Computed values

When a KH (100)/Cu₃NbS₄ (110) junction, lattice match 3 is calculated with r2SCAN+rVV10, the smallest cross-interface atomic separation is 1.52 Å.
We ran r2SCAN+rVV10 on Pmmn Cu3Ge(100) on P42/mnm ZnF2(100) and found that its smallest cross-interface atomic separation is 2.06 Å and its dipole potential step across the interface is -1.00 eV.
When a Ta (110)/CdF₂ (111) junction is calculated with r2SCAN+rVV10, the smallest cross-interface atomic separation is 2.15 Å and the dipole potential step across the interface is 0.628 eV.
We ran r2SCAN+rVV10 on an Al (111)/CaBr₂ (110) junction and found that its smallest cross-interface atomic separation is 3.07 Å and its dipole potential step across the interface is 0.210 eV.